Calculated properties

CsCl-type TiRu (110), sites: 1 | RPA, on RPBE's structures | hydrogen adsorption energy in the random phase approximation -0.93 eV | adsorption energy of OH in the random phase approximation -1.95 eV | RPA adsorption energy of H relative to that of OH 1.02 eV
Pt4Ag (0001) (space group R-3m, no. 166), sites: 1 | RPA, on RPBE's structures | hydrogen adsorption energy in the random phase approximation -0.38 eV | sulfur adsorption energy in the random phase approximation -1.95 eV | ΔΔE_ads(H − S) at the RPA level 1.57 eV
MnPd3Ge2 (001) (space group Pnma, no. 62) | RPA, on RPBE's structures | hydrogen adsorption energy in the random phase approximation -0.24 eV
AgMg2InTe4 (001) (space group I-42m, no. 121), sites: 1 | the study of adsorption in the RPA (on RPBE's orbitals and r2SCAN+rVV10's structures) | hydrogen adsorption energy in the random phase approximation 1.44 eV
LiAu7 (111) (space group Fm-3m, no. 225), sites: 1 | RPA, on RPBE's structures | hydrogen adsorption energy in the random phase approximation 0.09 eV | chlorine adsorption energy in the random phase approximation -0.72 eV | ΔΔE_ads(H − Cl) at the RPA level 0.81 eV
BaRh6B4 (10-10) (space group P6/mmm, no. 191) | RPA, on RPBE's structures | hydrogen adsorption energy in the random phase approximation -0.84 eV | adsorption energy of CO in the random phase approximation -1.90 eV | RPA adsorption energy of H relative to that of CO 1.06 eV
PdPb2 (110) (space group I4/mcm, no. 140) | RPA, on RPBE's structures | hydrogen adsorption energy in the random phase approximation 0.20 eV | adsorption energy of CO in the random phase approximation -0.25 eV | RPA adsorption energy of H relative to that of CO 0.44 eV
MgNi4Zn8 (100) (space group I4/mmm, no. 139), sites: 1 | RPA, on RPBE's structures | hydrogen adsorption energy in the random phase approximation -0.44 eV
Pr2Pd3Al5 (010) (space group Ibam, no. 72) | RPA, on RPBE's structures | hydrogen adsorption energy in the random phase approximation -0.48 eV
YZr3N4 (100) (space group Pm-3m, no. 221), sites: 1 | RPA, on RPBE's structures | hydrogen adsorption energy in the random phase approximation -0.50 eV
La2SiAs (space group Cmcm), (010) surface, sites: 1 | RPA, on RPBE's structures | hydrogen adsorption energy in the random phase approximation -0.44 eV
Tb3ThN4 (201) (space group Cmmm, no. 65), sites: 1 | RPA, on RPBE's structures | hydrogen adsorption energy in the random phase approximation -0.21 eV